Simulation summary

With PBEsol on r2SCAN geometries, we obtain for dissolved Zr in Ti2N (space group P42/mnm) (rich limits set by the pure elements or spontaneous vacancies, ignoring other compounds) (remark: the same calculation in r2SCAN missed its lab check) an equilibrium Ea for Ti-vacancy-assisted diffusion from the ground-state site, Ti-rich of 6.30 eV and a N-rich equilibrium activation enthalpy of diffusion via V_Ti, with its most stable site as the zero of energy of 4.10 eV. Calculations on solute Fe atoms in titanium diboride (space group P6/mmm, no. 191) (rich limits set by the pure elements or spontaneous vacancies, ignoring other compounds) with optB86b-vdW on r2SCAN geometries (remark: the same calculation in r2SCAN missed its lab check; may not be converged with the cell's size; this route is in doubt) yield an equilibrium Ea for Ti-vacancy-assisted diffusion from the ground-state site, Ti-rich of 10.89 eV and a B-rich equilibrium activation enthalpy of diffusion via V_Ti, with its most stable site as the zero of energy of 7.02 eV. Calculations on dissolved Ni in TiSi2 (space group Cmcm) (rich limits set by the pure elements or spontaneous vacancies, ignoring other compounds) with optB86b-vdW on r2SCAN geometries (remark: the same calculation in r2SCAN missed its lab check) yield an equilibrium Ea for Ti-vacancy-assisted diffusion from the ground-state site, Ti-rich of 10.14 eV, a Ti-rich equilibrium activation enthalpy of diffusion via V_Si, with its most stable site as the zero of energy of 1.49 eV, a Si-rich equilibrium activation enthalpy of diffusion via V_Ti, with its most stable site as the zero of energy of 5.90 eV and an equilibrium Ea for Si-vacancy-assisted diffusion from the ground-state site, Si-rich of 2.34 eV. With DFT (r2SCAN), we obtain for solute Ru atoms in titanium monosilicide (space group Pnma, no. 62) (rich limits set by the pure elements or spontaneous vacancies, ignoring other compounds) (remark: this method missed its lab check) an equilibrium Ea for Ti-vacancy-assisted diffusion from the ground-state site, Ti-rich of 7.80 eV and a Si-rich equilibrium activation enthalpy of diffusion via V_Ti, with its most stable site as the zero of energy of 4.60 eV.